DFT results

Q: What does r2SCAN give for Ni substituting for Pt in La3Pt2Zn4 (C2/m) (1 in 6)?
A: The electronic DOS in a window of about ±0.4 eV centered on the Fermi energy is 0.710 states/eV per atom.